DFT-r2SCAN predicts that Ti2NbSi3 (space group P-6m2) (on the lattice of Ti2NbAl3) has an average DOS within approximately ±0.2 eV of the Fermi level of 0.464 states/eV per atom, an intraband plasma frequency ωp (isotropic average) of 5.476 eV, an ωp (basal plane) of 6.345 eV, a c-axis unscreened plasma energy of 3.073 eV, a directionally averaged resistivity–mean free path product of 11.84 10⁻¹⁶ Ω m² and a ρλ figure of merit for basal-plane transport of 8.943 10⁻¹⁶ Ω m².